{"compound": "hydrogenated amorphous silicon carbonitride (a-SiCN:H, 39 at.% H, Si36N22C28H54 cell)", "system": "reaction Si-CH3 + HBr → Si-Br + CH4 of one molecule with one Si-CH3 bond, at one 1.87 Å bond picked for a low transition state, with the attacked Si bonded to 1 N and 3 C, and the leaving C to 3 H and 1 Si at angles of 111°, 111° and 112° to the bond, in the product", "method": "r²SCAN+rVV10", "remark": "the glass is a bond-switching model", "q_Bader(attacked Si) [e]": 2.83, "Bader charge q of the Br from the incoming molecule [e]": -0.72}